Computed values

[RPBE ΔSCF on r2SCAN+rVV10 geometries] Ru(0001) slab with an ordered (2×2) overlayer of O adatoms in threefold hcp positions (¼ monolayer), surface Ru atom (bonded to 9 Ru, and to O of the adsorbate; 1.2 Å below the adsorbate-free surface's top heavy atom) beside intact adsorbed BuOH, coverage 0.99 per nm² (remark: its lab check passed, but had no case like this): Ru 3d5/2 BE (vs. EF, one-point calibration to experiment) = 279.70 eV, Ru 3d5/2 binding energy shift relative to the substrate peak = -0.29 eV